* SiH3Br (Cmc21, No. 36), at a pressure of 3 GPa: rVV10 (remark: without LO-TO splitting) highest-frequency Γ mode without LO–TO splitting 2281 cm-1
* CsTlZrF6 (P312, No. 149): DFT (r2SCAN) electron effective mass m* 1.34 m_0
* Zn2MoO5 (C2, No. 5), at a pressure of 6 GPa: DFT (PBEsol) (remark: without LO-TO splitting) highest-frequency Γ mode without LO–TO splitting 834 cm-1
* alpha-PbO2-type GeO2 (Pbcn, No. 60): DFT (LDA) computed direct band gap 2.033 eV [lab value: GeO2 (rutile, P42/mnm): optical gap = 5.35 eV (direct-allowed transition)]
* Mg3Au2Zn (P4/mmm): LAK average DOS within approximately ±0.2 eV of the Fermi level 0.258 states/eV per atom
* CaLu2SnO6 (R3): DFT (r2SCAN) (remark: doubtful) hole effective mass (harmonic mean over directions) 4.284 m_0
* YScCSe (P-3m1, No. 164): DFT (PBEsol) (remark: without LO-TO splitting) highest-frequency Γ mode without LO–TO splitting 541 cm-1
* AuCu3 (R-3m, No. 166): hybrid DFT (HSE06) average DOS within approximately ±0.4 eV of the Fermi level 0.207 states/eV per atom
* Mg2AgAlSe4 (I-42m): BEEF-vdW E_form -0.96 eV atom⁻¹
* TiNi2As2 (P-3m1, No. 164): hybrid DFT (HSE06) E_form -0.58 eV atom⁻¹
* Ca2MgH6 (P-3m1, No. 164): hybrid DFT (HSE06) computed direct band gap 3.692 eV
* BaRuRhP2 (I-4m2, No. 119): DFT (r2SCAN) D_calc 6.716 g/cm³, average distance from each atom to its closest neighbor 2.544 angstrom, lattice parameter a 3.978 angstrom, length of lattice vector c 12.60 angstrom, mean distance between the ruthenium site and the 4 closest atoms 2.325 angstrom
* ordered AlP0.5As0.5 (P3m1, No. 156), uniaxial [0001] strain of +3%, laterally clamped: DFT (PBEsol) energy relative to the unstrained structure 9.299 meV atom⁻¹, uniaxial tensile stress (negative in compression) 4.545 GPa
* ordered BeS0.2Te0.8 (Imm2, No. 44): SCAN+rVV10 E_form -0.56 eV atom⁻¹
* L12 TaCo3 (Pm-3m): HISS+SOC lowest zone-center optical phonon frequency (negative if imaginary) 184.5 cm-1
* TiNiSi4 (R-3m, No. 166): DFT (LDA) (remark: doubtful: it includes the strain energy of another functional's geometry) E_form -0.43 eV atom⁻¹
* SrAgSi3 (I4mm), +1.2% biaxial strain in the (110) plane: r²SCAN-L average DOS within approximately ±0.2 eV of the Fermi level 0.238 states/eV per atom, energy relative to the unstrained structure 1.602 meV atom⁻¹, average in-plane normal stress (+ tensile, − compressive) 1.228 GPa
* rock-salt InN: optB88-vdW average DOS within approximately ±0.2 eV of the Fermi level 0.141 states/eV per atom
* ZnTe (F-43m, No. 216), ε_[111] = -1.6%, uniaxial: bond-order (force field) energy relative to the unstrained structure 1.540 meV atom⁻¹, uniaxial tensile stress (negative in compression) -1.124 GPa
* Nb2SiP (P4mm): DFT (PBEsol) average DOS within approximately ±0.2 eV of the Fermi level 0.494 states/eV per atom, average Fermi velocity 4.315 10⁵ m/s, shear modulus (VRH average) 90.63 GPa, Young's modulus (Voigt–Reuss–Hill average) 229.4 GPa, C11 253.5 GPa, C12 93.87 GPa
* Pt7Ni (Fm-3m, No. 225), ε_biax = +1% in the (001) plane: MEAM (force field) (remark: without LO-TO splitting) highest-frequency Γ mode without LO–TO splitting 203 cm-1
* ordered Al0.5Ga0.5Se (Cm, No. 8): HSE06+D3(BJ) bulk modulus B_0 33 GPa
* Ti6Mn3TlCd2 (Cmmm, No. 65): HISS+SOC average DOS within approximately ±0.4 eV of the Fermi level 0.475 states/eV per atom
* TiSiC2 (P-4m2, No. 115), ε_[001] = -1%, uniaxial: DFT (PBEsol) lowest zone-center optical phonon frequency (negative if imaginary) 141.3 cm-1